{"compound": "K2CdBr2F2", "space_group": "I4/mmm", "method": "r2SCAN+rVV10", "volume per atom [Å³/atom]": 23.1}
{"compound": "Al4 Sr3 Zn2", "space_group": "P-6m2", "method": "DFT-r2SCAN", "minimum Al–Al interatomic distance [angstrom]": 2.66, "nearest-neighbour Zn–Al distance [angstrom]": 2.66, "minimum Zn–Zn interatomic distance [angstrom]": 2.66, "nearest-neighbour Sr–Al distance [angstrom]": 3.36, "nearest-neighbour Sr–Zn distance [angstrom]": 3.36}
{"compound": "Au1 Te2 Y1", "space_group": "R3m", "method": "r2SCAN+rVV10 shifted to the HSE06 gap", "theoretical energy difference ΔE (absorption onset minus band gap) [eV]": 0.18, "optical absorption edge at 10 μm⁻¹ (direct transitions only) [eV]": 2.00, "coefficient of direct absorption for 589 nm light [per μm]": 16, "theoretical maximum power conversion efficiency of a 0.5 μm thick solar cell from direct absorption [%]": 26.1}
{"compound": "Al4 Ge2 Ru1 Sc2", "space_group": "I4/mmm", "method": "DFT-r2SCAN", "theoretical band gap Eg [eV]": 0.00}
{"compound": "Bi1 Mn2 O8 Pt1", "space_group": "Cmmm", "method": "r2SCAN+U", "ε2^inter(3 eV)": 6.2, "ε2^inter(5 eV)": 7.0}
{"compound": "In1 O6 W1 Y1", "space_group": "P4_2nm", "method": "DFT-r2SCAN", "volume per atom [Å³/atom]": 12.9}
{"compound": "La3AgGeTe7", "space_group": "P63", "method": "r2SCAN+rVV10", "theoretical lowest direct energy gap with spin–orbit effects [eV]": 0.63}
{"compound": "Ag3 Ba4 Ga1", "space_group": "Pmm2", "method": "DFT-r2SCAN", "σ_abs/V for a small spherical nanoparticle in water at λ = 400–700 nm [μm²/μm³]": 35, "σ_abs/V for a small spherical nanoparticle in water at λ = 700–1350 nm [μm²/μm³]": 7.9}
{"compound": "Cu1 Pd6 Ta1", "space_group": "P4/mmm", "method": "DFT-r2SCAN", "spectral reflectance R(λ) at 450 nm [%]": 64, "spectral reflectance R(λ) at 550 nm [%]": 63, "spectral reflectance R(λ) at 633 nm [%]": 60, "spectral reflectance R(λ) at 650 nm [%]": 61}
{"compound": "Co1 La6 Pd3", "space_group": "P2_1/c", "method": "DFT-r2SCAN", "volume per atom [Å³/atom]": 29.4}
{"compound": "Eu1 Ge3 Pt1", "space_group": "I4mm", "method": "DFT-r2SCAN", "σ_abs/V for a small spherical nanoparticle in water at λ = 400–700 nm [μm²/μm³]": 13, "σ_abs/V for a small spherical nanoparticle in water at λ = 700–1350 nm [μm²/μm³]": 5.5}
{"compound": "CuMnAsO6", "space_group": "P-31c", "method": "r2SCAN+U", "number of 3d electrons per copper atom in filled states": 9.0, "centroid of the occupied Cu 3d PDOS (EF = 0) [eV]": -4.84, "number of 3d electrons per manganese atom in filled states": 4.8, "centroid of the occupied Mn 3d PDOS (EF = 0) [eV]": -4.15, "number of 4s electrons per arsenic atom in filled states": 0.6, "centroid of the occupied As 4s PDOS (EF = 0) [eV]": -9.67}
{"compound": "As2 Cd1 Li2 Mg1", "space_group": "P-4m2", "method": "DFT-r2SCAN", "theoretical band gap Eg [eV]": 1.34}
{"compound": "Be1 H4 Li1 Rb1", "space_group": "P2_1/m", "method": "r2SCAN with spin–orbit coupling", "spin-splitting energy ΔE (VB) [meV]": 0.00, "α (VB spin splitting) [eV Å]": 0.00, "spin-orbit-induced spin splitting in the conduction band [meV]": 0.00, "spin-splitting coefficient αCB [eV Å]": 0.00}
{"compound": "C9H21Bi", "space_group": "Pc", "method": "DFT-HSE06", "theoretical band gap Eg [eV]": 4.70}
{"compound": "B2 Fe3 Zr1", "space_group": "P6/mmm", "method": "DFT-r2SCAN", "E_form [eV atom⁻¹]": -0.31}